Calculated properties

crystal; system; functional; remark; thermochemical threshold at 0 K [eV]
EI fragmentation CuF(OH) + e⁻ → [OH]⁺ + CuF + 2e⁻ (gas phase); -; PBE0-D3(BJ)//ωB97X-D3(BJ); "not checked against measurements; the double hybrid and the other functionals disagree"; 15.88
gas-phase DEA channel CrO2Cl(NH2) + e⁻ → CrO2Cl + NH2⁻; -; B2GP-PLYP-D3(BJ)//ωB97X-D3(BJ); "not checked against measurements; the double hybrid and the other functionals disagree; spin-contaminated"; 5.45
gas-phase dissociative electron attachment e⁻ + GaMe2Ph → GaMe2⁻ + Ph; -; ωB97M-V//ωB97X-D3(BJ); not checked against measurements; 2.77
the gas-phase dissociative ionization e⁻ + Al(vinyl)Cl2 → AlCl2 + C2H3⁺ + 2 e⁻; -; B2GP-PLYP-D3(BJ)//ωB97X-D3(BJ); not checked against measurements; 12.49
reaction FeOCl2(g) + e⁻ → FeOCl(g) + Cl⁻(g); -; PBE0-D3(BJ)//ωB97X-D3(BJ); "not checked against measurements; the double hybrid and the other functionals disagree; a ground state's spin is unsure"; -1.20
GeClBr2⁺ formation from gas-phase GeClBr3 (e⁻ + GeClBr3 → GeClBr2⁺ + Br + 2e⁻); -; r2SCAN-D4//ωB97X-D3(BJ); not checked against measurements; 11.35
gas-phase dissociative electron attachment e⁻ + InMeF(dmp) → InMe(dmp)⁻ + F; dmp: 3-dimethylaminopropyl; ωB97M-V//ωB97X-D3(BJ); not checked against measurements; 4.62
gas-phase dissociative ionization e⁻ + nPrOH → C2H5 + CH2OH⁺ + 2 e⁻; parent molecule: 1-propanol; PBE0-D3(BJ)//ωB97X-D3(BJ); -; 11.12
the gas-phase dissociative ionization e⁻ + TiCl4(OH2) → TiCl4 + H2O⁺ + 2 e⁻; -; r2SCAN-D4//ωB97X-D3(BJ); not checked against measurements; 12.68
InF2⁺ formation from gas-phase InF2I (e⁻ + InF2I → InF2⁺ + I + 2e⁻); -; ωB97M-V//ωB97X-D3(BJ); not checked against measurements; 11.52
gas-phase dissociative ionization e⁻ + SiHMe → SiH⁺ + CH3 + 2 e⁻; -; PBE0-D3(BJ)//ωB97X-D3(BJ); not checked against measurements; 11.13
gas-phase dissociative electron attachment e⁻ + guan → (CH3)2NC(N)NCH(CH3)2⁻ + iPr; parent molecule: the neutral radical of the N,N'-diisopropyl-2-dimethylamidoguanidinato ligand; B2GP-PLYP-D3(BJ)//ωB97X-D3(BJ); not checked against measurements; 1.06
gas-phase DEA channel GaF3(thf) + e⁻ → GaF3⁻ + THF; thf: tetrahydrofuran; r2SCAN-D4//ωB97X-D3(BJ); not checked against measurements; -0.49
the gas-phase dissociative electron attachment e⁻ + Sn(O)Me2 → Sn(O)Me + CH3⁻; -; PBE0-D3(BJ)//ωB97X-D3(BJ); not checked against measurements; 2.28
gas-phase dissociative electron attachment e⁻ + In(NEtMe)3 → In(NEtMe)2 + NEtMe⁻; -; r2SCAN-D4//ωB97X-D3(BJ); not checked against measurements; 1.41
dissociative electron attachment to gas-phase MoO2Cl2(OH2) producing MoO2Cl2⁻ and H2O; -; PBE0-D3(BJ)//ωB97X-D3(BJ); not checked against measurements; -2.30
electron-attachment-induced fragmentation of vapor-phase MoSCl4 into MoSCl3⁻ and neutral Cl; -; CCSD(T)//ωB97X-D3(BJ); "not checked against measurements; some of this molecule's thresholds have a large triples correction"; -0.92
gas-phase DEA channel AlCl(NiPr2) + e⁻ → AlCl + NiPr2⁻; -; r2SCAN-D4//ωB97X-D3(BJ); not checked against measurements; 1.29
electron-impact ion-pair formation from gas-phase BCl2(O2CH) yielding BCl2⁺ and O2CH⁻; -; PBE0-D3(BJ)//ωB97X-D3(BJ); not checked against measurements; 9.46
GeH2(GeH3)⁺ formation from gas-phase Ge2H6 (e⁻ + Ge2H6 → GeH2(GeH3)⁺ + H + 2e⁻); -; r2SCAN-D4//ωB97X-D3(BJ); not checked against measurements; 10.97
gas-phase ion-pair formation e⁻ + GeH2(iBu) → GeH(iBu)⁺ + H⁻ + e⁻; -; ωB97M-V//ωB97X-D3(BJ); not checked against measurements; 9.42
gas-phase ion-pair formation e⁻ + GeMeF2 → GeF2⁻ + CH3⁺ + e⁻; -; ωB97M-V//ωB97X-D3(BJ); not checked against measurements; 9.97
gas-phase dissociative ionization e⁻ + AuMe(N2) → AuMe⁺ + N2 + 2 e⁻; -; PBE0-D3(BJ)//ωB97X-D3(BJ); not checked against measurements; 9.99
gas-phase ion-pair formation e⁻ + P(OMe)2 → P(OMe)⁺ + OCH3⁻ + e⁻; -; ωB97M-V//ωB97X-D3(BJ); not checked against measurements; 9.95
gas-phase ion-pair formation e⁻ + Ru(MeCp)(NH2) → Ru(NH2)⁺ + MeCp⁻ + e⁻; -; r2SCAN-D4//ωB97X-D3(BJ); not checked against measurements; 10.15
TeI2⁺ formation from gas-phase TeI3 (e⁻ + TeI3 → TeI2⁺ + I + 2e⁻); -; CCSD(T)//ωB97X-D3(BJ); not checked against measurements; 8.65
the gas-phase dissociative ionization e⁻ + BCl(NH2)2 → B(NH2)2⁺ + Cl + 2 e⁻; -; CCSD(T)//ωB97X-D3(BJ); not checked against measurements; 11.11
gas-phase EI fragmentation pathway ZrF4(CO) + e⁻ → [ZrF4]⁺ + CO + 2e⁻; -; PBE0-D3(BJ)//ωB97X-D3(BJ); not checked against measurements; 13.92
gas-phase dissociative electron attachment e⁻ + ZrF2(NMe2) → ZrF(NMe2) + F⁻; -; CCSD(T)//ωB97X-D3(BJ); "not checked against measurements; a ground state's spin is unsure"; 3.74
the gas-phase ion-pair formation e⁻ + SiMe3(SMe) → SiMe3⁺ + SMe⁻ + e⁻; -; CCSD(T)//ωB97X-D3(BJ); not checked against measurements; 8.32
gas-phase dissociative ionization e⁻ + SbCl2(OEt) → SbCl(OEt)⁺ + Cl + 2 e⁻; -; B2GP-PLYP-D3(BJ)//ωB97X-D3(BJ); not checked against measurements; 10.96
ionizing collision of an electron with a free AlHI molecule producing AlH + I⁺ + 2e; -; ωB97M-V//ωB97X-D3(BJ); not checked against measurements; 12.31